DFT results

DFT-r2SCAN run on baddeleyite-type hafnium oxide, Ta_Hf–N_O center, charge 0, on the O site with 4 Hf at 2.14 to 2.25 Å finished: Bader effective charge of an individual Hf atom at a distance of 4.6 Å from the defect center = 2.65 e, Bader effective charge of an individual O atom at a distance of 4.7 Å from the defect center = -1.29 e